When CoCu2In [No. 123] is calculated with DFT (LDA) (remark: doubtful: the average over energy may be far from the value at the Fermi level itself, and can even change the other way), the DOS within ~0.2 eV of EF is 0.400 states/eV per atom.

We ran rev-vdW-DF2 on Hf2VNbN4 [No. 156] (on the lattice of Hf2TaNbN4) and found that its DOS within ~0.2 eV of EF is 0.401 states/eV per atom.